Q: What does RPBE//rev-vdW-DF2 give for the reaction Rh(C2H4)2Cp(g) + 9 HCOOH(g) → Rh(s) + 18 CO(g) + 31/2 H2(g) (remark: this method missed its lab check, putting depositions too far uphill)?
A: The reaction energy without zero-point or thermal corrections is 18.35 eV, the ΔG_rxn (200 °C, each gas at 1 bar) is -0.99 eV, the ΔG_rxn (300 °C, each gas at 1 bar) is -4.20 eV and the ΔG_rxn (400 °C, each gas at 1 bar) is -7.43 eV.

Q: What does r²SCAN give for B-doped 4H-SiC (P6₃mc, 0.781% of Si sites substituted, 3.8×10²⁰ cm⁻³) (periodic array of neutral dopants, site beside 4 C (hexagonal), at the undoped r2SCAN lattice, site symmetry 3m, no spin-orbit coupling) (remark: the same calculation in HSE06 missed its lab check; another form is close in energy, and other methods may prefer it)?
A: The optical effective mass m*_opt (undoped host, rigid bands, same hole concentration) is 1.19 m0 and the unscreened plasma frequency ħω_p (rigid-band model of the undoped host, same hole density) is 0.663 eV.

Task: estimate the HSE06 (relaxed in HSE06) result for interstitial H in amorphous In-Ga-Zn oxide (In:Ga:Zn = 4:1:1) (remark: a learned potential made the glass; not checked against measurements; only 5 of 28 sites gave a value; in r2SCAN it would probably ionise first at most sites; a larger cell would probably lower r2SCAN's barrier at most sites).
Answer: std. dev. over sites of the lowest single-hop barrier, H from metal to hydroxyl, charge -1 0.51 eV

Q: What does HSE06 on r2SCAN geometries give for As-substituted 3C-SiC (F-43m) at a doping level of 1.8×10²¹ atoms/cm³ (3.7% of C lattice positions) (periodic array of neutral dopants, at the undoped r2SCAN lattice, no spin-orbit coupling) (remark: this method missed its lab check)?
A: The calculated doped-minus-undoped band gap difference using the host-like band edges is -0.345 eV.